Calculated properties

Task: estimate the HISS result for Ca2LaTaO6(010) (C2/m) (8.8 Å slab) (remark: doubtful: the cells may differ in a second way, such as a distortion that only some of them made, so their differences needn't come from the stated change).
Answer: ionization potential 7.5 eV

Q: What does HSE06+D3(BJ) give for a neutral V_S center (site 1 of 2) in ZrS2I2 (P-1) (30-site supercell)?
A: The theoretical widest gap near the Fermi level is 2.099 eV and the theoretical gap between filled and empty levels is 2.099 eV.

Q: What does HSE06+D3(BJ) give for P substituting for C (site 2 of 2) in C3N (Cmmm) (1 in 24) (remark: doubtful: the cell isn't fully relaxed)?
A: The theoretical gap between filled and empty levels is 0.000 eV.

Task: estimate the LDA result for a Cu_Ag center in Ag2HgSnSe2Te2 (C2) (1/8 substitution) (remark: doubtful: it includes the strain energy of another functional's geometry).
Answer: substitution energy -0.2 eV

Task: estimate the HSEsol result for V substituting for Ta in Ta2GaC MAX phase (P63/mmc) (1 in 16).
Answer: density of states within about 0.4 eV of the Fermi level 0.291 states/eV per atom

Task: estimate the r²SCAN result for an Ag_Cd center in MgCdZn2O4 (P2/m) (1/4 substitution) (remark: doubtful).
Answer: net spin moment of the cell 0.500 μB and largest spin moment on one atom 0.157 μB

Task: estimate the MACE-MPA-0 (machine-learned potential) result for Nb5Se4 (I4/m).
Answer: energy of formation -0.7 eV per atom

Q: What does r²SCAN give for YAlO3 (Pnma)?
A: The theoretical widest gap near the Fermi level is 6.256 eV and the theoretical gap between filled and empty levels is 6.256 eV.

Q: What does PBEsol+DMFT give for a Tl_Al center (13-fold site) in Mn2FeAl3 (P4/mmm) (1/12 substitution)?
A: The largest lasting moment of a d shell in the paramagnet is 2.843 μB and the largest instantaneous moment of a d shell is 3.164 μB.

Task: estimate the LDA result for a W_Mg center in LiNbO3-type MgTiO3 (1/8 substitution) (remark: doubtful: it includes the strain energy of another functional's geometry).
Answer: substitution energy 5.0 eV

Q: What does r2SCAN+SOC give for HfZr12Al3 (P4/mmm)?
A: The density of states within about 0.4 eV of the Fermi level is 0.992 states/eV per atom.

Task: estimate the HSE06 result for Sr2PtPd3Ga4 (P-4m2).
Answer: density of states within about 0.4 eV of the Fermi level 0.414 states/eV per atom

Q: What does HSE06 give for a neutral Te-on-Zn antisite (site 2 of 5) in Zn5S3Te2 (Cm) (30-atom cell)?
A: The theoretical widest gap near the Fermi level is 1.381 eV and the theoretical gap between filled and empty levels is 1.381 eV.

Q: What does r²SCAN give for K2CuBr3 (Pnma)?
A: The lattice constant a is 12.63 Å, the lattice constant b is 4.307 Å and the lattice constant c is 13.22 Å.

Task: estimate the HSE06 result for a neutral Cr_Pd center in a sheet of CrPd2O6 (27-atom simulation cell, with respect to the elemental phases) (remark: doubtful: it includes the strain energy of another functional's geometry).
Answer: defect formation energy -4.2 eV

Q: What does r²SCAN give for a neutral Ni_Al center in FeCoNiAl (F-43m) (32-atom simulation cell, with respect to the elemental phases)?
A: The defect formation energy is 1.2 eV.